Calculated properties

formula & symmetry & theory & energy of formation [eV per atom] \\
\hline
Ge$_3$Na$_2$P$_3$ & #12 & r²SCANh & -0.3 \\
AgGaSTe & #33 & r2SCAN & -0.5 \\
CuF$_6$GaLi$_2$ & #58 & r²SCAN+D4 & -2.7 \\
GeSiSn$_2$ & #186 & r2SCAN & 0.1 \\
CaCuTeF & P4/nmm & r2SCAN & -2.1 \\
Cu$_2$HgS$_2$Se$_2$Sn & #5 & r2SCAN & -0.4 \\
Ge$_2$Te$_3$ & #148 & r²SCAN+rVV10 & -0.1 \\
Br$_6$Ge$_2$Mg & #205 & HSE06 & -0.9 \\